First-principles data

With HSEsol, we obtain for a substitutional Fe impurity at the Al site (Fe(Al)) in chalcopyrite AgAlS2 (25% Fe-doped) a computed largest Eg near the Fermi energy of 1.753 eV, a computed energy gap between occupied and unoccupied states of 1.753 eV, a cell spin magnetic moment of 5 μ_B and a highest spin magnetic moment among all atomic sites of 3.859 μ_B. In the lab, undoped AgAlS2 (chalcopyrite, I-42d) shows a band gap of 3.13 eV.

Calculations on a substitutional Cr impurity at the Mo site (Cr(Mo)) (next to 6 Mo, 4 Nb and 4 Ti) in monoclinic Ti2NbMo3 in C2 (1 out of 12) with r2SCAN yield a N(E) within ~0.4 eV of EF of 0.902 states/eV per atom.

With HSE06, we obtain for a neutral Sb monovacancy (V(Sb)) (site 4 of 4) in a sheet of Sb4SSeTe4 (calculated in a cell of 20 atoms) a computed largest Eg near the Fermi energy of 0.901 eV and a computed energy gap between occupied and unoccupied states of 0.000 eV.

With HSE06, we obtain for tetragonal WCo3Al2 in P4/mmm a computed band-gap energy of 0.00 eV.

With OFR2, we obtain for rhombohedral Zn2Al3MnS8 in R-3m a N(E) within ~0.4 eV of EF of 0.140 states/eV per atom, a spin polarization P close to the Fermi level of 93.02 % and a highest spin magnetic moment among all atomic sites of 3.740 μ_B.

Calculations on orthorhombic Ti3V2Mo in Cmmm with LDA (remark: not the ground state; doubtful: it includes the strain energy of another functional's geometry) yield an excess enthalpy over a mechanical mixture of Cmmm V5Mo and Cmmm Ti5Mo of 77.64 meV atom⁻¹.

Calculations on a (110) film of MgY2Sc (about 7 Å thick, with Al for the outermost Mg) with PBEsol yield a N(E) within ~0.2 eV of EF of 1.520 states/eV per atom.

With r2SCAN, we obtain for a neutral Sn monovacancy (V(Sn)) (site 4 of 4) in monoclinic Sn5Ge7 in P2 (calculated in a cell of 24 atoms) a N(E) within ~0.4 eV of EF of 0.248 states/eV per atom.

Calculations on a 2D sheet of monoclinic Ga6Te3SeS2 in Cm (2-layer-thick film) with HSE06+D3(BJ) yield a computed band-gap energy of 2.18 eV.

With r2SCAN+D3(BJ)-ATM, we obtain for a substitutional Au impurity at the Pd site (Au(Pd)) (6-fold site) in orthorhombic MgPd3O6 in Cmmm (1 out of 12) a cell spin magnetic moment of 1 μ_B and a highest spin magnetic moment among all atomic sites of 0.303 μ_B.

Calculations on a neutral Se monovacancy (V(Se)) (site 1 of 3) in monoclinic Y6BiSe5 in C2/m (36-atom simulation cell, with respect to the elemental phases) with r2SCAN+SOC (remark: doubtful: it includes the strain energy of another functional's geometry) yield a defect formation enthalpy ΔHf of 4.22 eV.

Calculations on a substitutional Co impurity at the Nb site (Co(Nb)) in lithium niobite (LiNbO2) (12.5% Co-doped) with HSE06 yield a computed largest Eg near the Fermi energy of 0.563 eV, a computed energy gap between occupied and unoccupied states of 0.563 eV, a cell spin magnetic moment of 4 μ_B and a highest spin magnetic moment among all atomic sites of 2.459 μ_B.

Calculations on W substituting for Sc in Heusler ScCu2Ga in Fm-3m (1 in 8) with MACE-MPA-0 (machine-learned potential) yield a substitution energy E_sub of 2.77 eV.

Calculations on a substitutional Ir impurity at the Pt site (Ir(Pt)) in cubic VPt3 in Pm-3m (1 out of 24) with r2SCAN (remark: doubtful) yield a substitution energy E_sub of 0.22 eV.

With HISS, we obtain for a neutral Ga-on-Pt antisite in Rh6PtGa in C2/m (32-atom cell) a N(E) within ~0.4 eV of EF of 0.627 states/eV per atom.

With r2SCAN+D3(BJ), we obtain for tetragonal Nb3Te2 in I4/mmm an a-axis lattice constant of 3.490 Å, a c of 18.23 Å, a ρ_calc of 7.988 g/cc, a mean nearest-neighbour (NN) spacing of 2.877 Å and an average interlayer spacing of 9.115 Å.